| Compound | Symmetry | Functional | Result |
|---|---|---|---|
| Fe2Co2RhIr3 | P-6m2 | r²SCAN | calculated band gap 0.00 eV |
| TiSiAs | I4/mmm | r²SCAN | bulk modulus B0 132 GPa |
| Mg3(O2)4 | R-3m | HSE | calculated band gap 0.08 eV |
| LiAs2O3Cl | P6mm | r2SCAN+rVV10 | total magnetic moment per atom 0.00 μB/atom |